We ran GGA-PBEsol on a neutral missing Ti atom (v_Ti) (site 1 of 3) in Ti4Pt4Ge3Si [Amm2] (24-atom host supercell, chemical potentials taken from the elemental phases) and found that its defect formation energy is 4.46 eV.